Simulation summary

crystal, symmetry, case, functional, remark, surface energy [J/m2]
AgReO4, I41/a, "(001) surface, 8.5 Å film", SCAN, doubtful: it includes the strain energy of another functional's geometry, 0.3
In₂PAs(100) slab, No. 31, 4.3 Å slab, WC, doubtful: it includes the strain energy of another functional's geometry, 0.5
MnFe₂Ni₃ intermetallic, No. 10, "(001) surface, 18.2 Å slab", PET-OMat-S (machine-learned potential), -, 2.1
BaNi₂PAs(100) slab, No. 107, 5.9 Å slab, DFT (PBEsol), -, 1.0
cuprite cuprous oxide(111) slab, -, 9.8 Å slab, DFT-LDA, doubtful: it includes the strain energy of another functional's geometry, 1.1
Mg4S2SeTe, P3m1, "(11-20) surface, 4.2 Å film", PET-MAD-S 1.6 (machine-learned potential), -, 0.4
zirconium tungsten nitride ZrWN₂, No. 187, "(112̄0) surface, 7.3 Å slab", BLYP, doubtful: it includes the strain energy of another functional's geometry, 0.5
alpha-hafnium(0001) slab, -, 12.6 Å slab, WC, doubtful: it includes the strain energy of another functional's geometry, 1.8
hafnium molybdenum silicide HfMoSi, No. 62, "(010) surface, 5.2 Å slab", DFT (PBEsol), -, 2.9
barium hexafluorostannate(112̄0) slab, No. 148, 3.8 Å slab, DFT (PBE), -, 0.2
Al2Cu, Pmmm, "(110) surface, 8.7 Å film", PBE+D3(BJ), doubtful: it includes the strain energy of another functional's geometry, 1.3
HfTiO4, P2/c, "(001) surface, 10.2 Å film", DFT (PBEsol), doubtful: it includes the strain energy of another functional's geometry, 1.4